Simulation summary

BEEF-vdW run on Hf2ZrTeS4Se (Cm) finished: mixing energy relative to Hf₂ZrS₅Se and Hf₂ZrTe₅Se in the Cm structure = 3.015 meV per atom